TeS in P1
functional: WC
computed E_gap: 0.58 eV

GaLuH4F2 in I4/mmm
functional: GGA-PBEsol
E_f: -1.08 eV atom⁻¹

C18H22Al2O4Se2 in P-1, at 1 GPa
functional: r2SCAN+rVV10
computed Eg (direct): 3.874 eV

Au2In2Sb in P-3m1, +2% biaxial strain in the (0001) plane
functional: HSE
computed E_gap: 0.00 eV

Mg2SnSiN4 in I-4, -1.5% biaxial strain in the (001) plane
functional: G0W0+BSE
n_BSE(589 nm): 2.268

Te2O3F2 in P-1, +2.4% uniaxial strain parallel to [100]
functional: rev-vdW-DF2
optical transition energy (median): 6.328 eV
E_strained − E_unstrained: 0.556 meV per atom
σ_uniaxial (tensile > 0): 0.776 GPa

Al5FePdSr in Imm2
functional: HLE17
D(E) averaged from about 0.2 eV below to about 0.2 eV above EF: 0.387 states/eV per atom
spin polarization P close to the Fermi level: -24.72 %
largest on-site spin moment: 2.337 μB

Ag2AlGaO4 in R-3m
functional: GGA-PBEsol
compression modulus: 163 GPa

Al2In3BP6 in P3m1, at p = 4.5 GPa
functional: GFN1-xTB (tight binding)
volume per atom: 21.3 Å^3/atom

strontium hexafluoroaurate(V) in P-4m2
functional: r2SCAN+D3(BJ)
volume per atom: 16.1 Å^3/atom

Zn7Ta in Fm-3m
functional: GGA-PBEsol
D(E) averaged from about 0.2 eV below to about 0.2 eV above EF: 0.284 states/eV per atom

RbKZnTe in F-43m
functional: PET-MAD-S 1.6 (machine-learned potential)
remark: without LO-TO splitting
maximum zone-center phonon frequency (no LO-TO splitting): 102 1/cm

Nb4Al3 in I4/mmm
functional: PET-OMAD-S (machine-learned potential)
elastic stiffness c44: 48.06 GPa
ν (Hill average): 0.357

HgAg2SiS2Se2 in Fmm2
functional: r²SCAN
electron effective mass m*: 0.13 m_e

ScSbSe3, nanosheet, -0.8% in-plane biaxial strain
functional: LDA
hole effective mass (harmonic mean over directions): 0.384 m_e

CClAs in I4mm
functional: HSE06+D3
computed Eg (direct): 4.232 eV
elastic stiffness c11: 2.51 GPa
elastic stiffness c12: 3.50 GPa
elastic stiffness c13: 1.99 GPa
elastic stiffness c33: 4.55 GPa
elastic stiffness c44: -0.88 GPa

C14H4Br10 in P-1, at p = 2 GPa
functional: HSE06+D3
longest center-to-vertex distance in the H coordination polyhedron: 1.090 angstrom
relative volume change: -13.91 %

NbLi7O6 in R3
functional: r²SCAN
hole effective mass (harmonic mean over directions): 1.264 m_e

SnCu8Ca4GeAs6 in I-42m
functional: PET-OMAD-S (machine-learned potential)
compression modulus: 82 GPa

C7H9NO2S in P1
functional: LDA
computed Eg (direct): 3.944 eV

Ni3Co6MoTi2 in R3m
functional: SevenNet-l3i5 (machine-learned potential)
compression modulus: 191 GPa

Mn4Fe2GaSn in Pmmm
functional: r²SCAN
remark: doubtful: it includes the strain energy of another functional's geometry
E_f: 0.09 eV atom⁻¹

TiCu7 in P-6m2
functional: OFR2
remark: doubtful: it includes the strain energy of another functional's geometry
E_f: 0.04 eV atom⁻¹

Re3V4 in R-3m
functional: r²SCAN
D(E) averaged from about 0.2 eV below to about 0.2 eV above EF: 0.439 states/eV per atom

WMoO6 in P3m1, P3m1 order with 67% unlike pairs
functional: v2-sregTM
hole effective mass (harmonic mean over directions): 1.973 m_e

Ru4OsCrTa6 in Immm, at p = 6 GPa
functional: GGA-PBEsol
volume per atom: 15.0 Å^3/atom

MgAs2 in Cmce
functional: HSE
computed E_gap: 0.47 eV

Al3NiCo4 in P4mm
functional: EAM (force field)
remark: doubtful: it relaxed to a cell whose proportions differ from the given one's by over 8%; without LO-TO splitting
maximum zone-center phonon frequency (no LO-TO splitting): 403 1/cm

CaZrSiGeO7 in P1
functional: HSE06+BSE
EB of the lowest-lying direct exciton: 1.027 eV
optical gap (lowest bright exciton): 5.476 eV
n_BSE(589 nm): 1.913

paraelectric barium monoaluminate, under biaxial strain of +2.4% in the (0001) plane
functional: r²SCAN
electron effective mass m*: 0.45 m_e

InCa2 in I4/mmm
functional: optB88-vdW
remark: doubtful
D(E) averaged from about 0.2 eV below to about 0.2 eV above EF: 0.708 states/eV per atom

MnRuRhGe in F-43m
functional: r²SCAN
D(E) averaged from about 0.2 eV below to about 0.2 eV above EF: 0.547 states/eV per atom
average electron speed at the Fermi level: 2.828 10⁵ m/s
spin polarization P close to the Fermi level: 88.03 %
largest on-site spin moment: 3.586 μB